Hf3S3Te2Se (P31m); PBE+D3(BJ); volume 24.6 Å³/atom
tetragonal CuCoAl$_2$ (P4/mmm); LDA; elastic constant C13 145.4 GPa; elastic constant C33 197.1 GPa; elastic constant C44 128.8 GPa; Poisson's ratio (Hill average) 0.293; longitudinal speed of sound in a polycrystal 6.673 km/s; transverse speed of sound in a polycrystal 3.610 km/s
trigonal BaCd$_2$P$_2$ (P-3m1), +1% (11-20) biaxial strain; PET-OMAD-S+D3(BJ) (machine-learned potential); volume 24.0 Å³/atom
alpha-GeTe, -0.75% (0001) biaxial strain; PBEsol; calculated band gap 0.32 eV; vs observed: unstrained GeTe (R3m): optical gap 0.8 eV (crystalline, approximate absorption edge, probably Burstein-shifted above the true gap)
orthorhombic CsO$_3$Cl (Pnma); PBEsol; density 3.258 g/cm³; mean distance to the nearest neighbour 1.823 Å; lattice constant b 5.967 Å; lattice constant c 5.181 Å; mean distance from the Cs site to its 9 nearest neighbours 3.202 Å; vs observed: CsO3Cl (R3m): density 3.57 g/cm³
Ca6RhCr3O12 (R-3); PBE+U; volume 12.1 Å³/atom
C54 TiSi$_2$ (Fddd), +0.5% (001) biaxial strain; SevenNet-l3i5 (machine-learned potential); energy relative to the unstrained cell 0.603 meV/atom; mean in-plane stress, positive in tension 1.359 GPa
CdMg2ZnO4 (Pm); GLLB-SC; calculated band gap 3.56 eV
orthorhombic AuAg$_3$Sn$_4$ (Pmma); r²SCAN; formation energy 0.04 eV/atom
ReSSe (P-3m1); PBE+D3(BJ); elastic constant C33 70.46 GPa; elastic constant C44 17.64 GPa; Poisson's ratio (Hill average) 0.271
antifluorite K$_2$Te; GW (G0W0 from PBE); calculated band gap 3.70 eV
monoclinic Li$_2$CO$_3$, -2.25% (100) biaxial strain; PBE+D4 (remark: doubtful); hole mass (harmonic mean over directions) 5.885 m_e
trigonal NbWS$_3$Se (P3m1); r²SCAN (remark: doubtful: it includes the strain energy of another functional's geometry); formation energy -0.99 eV/atom
monoclinic Y$_2$TaNbO$_8$ (C2), +1% (001) biaxial strain; SevenNet-l3i5 (machine-learned potential); energy relative to the unstrained cell 1.400 meV/atom; mean in-plane stress, positive in tension 1.675 GPa
monoclinic Ag$_3$Cu$_3$Sn$_2$ (Pm), +0.75% [010] uniaxial strain; LDA; lattice constant a 4.917 Å; lattice constant b 4.500 Å; lattice constant c 5.636 Å; density 10.01 g/cm³; mean distance to the nearest neighbour 2.710 Å; shortest distance from Sn to its first shell of neighbours 2.698 Å
BiSbSeTe$_2$, 2D form, in-plane uniaxial ε = +0.8%, ⊥ shortest lattice translation; PBE (remark: doubtful); electron affinity 4.62 eV